Compound, Symmetry, Theory, Theoretical min. direct gap [eV]
BiMg2InO6, R3, r2SCAN, 1.80
Cs2SrPbF6, "R-3, No. 148", HSE06, 6.49